bare Mo(110) versus amorphous Si2N2O with 1.7 NH2, 3.4 OH and 3.4 NH per nm², initial uptake of MoCl5 with no inhibitor, at 10 Pa precursor | transition-state theory on r2SCAN+rVV10 (no better than guessing on published processes) (remark: this method missed its lab check on sticking probabilities; first steps on ideal surfaces, not a film's selectivity; one patch of a glass that a learned potential made; the slab has a lower form; this approach missed its lab check on selectivity; uptake on Mo(110) may be too high) | lg of the substrate-to-substrate uptake rate ratio, Mo(110) divided by Si₂N₂O, T = 250 °C: 0.0 | lg of the substrate-to-substrate uptake rate ratio, Mo(110) divided by Si₂N₂O, T = 400 °C: 0.0 | lg of the substrate-to-substrate uptake rate ratio, Mo(110) divided by Si₂N₂O, T = 550 °C: 0.1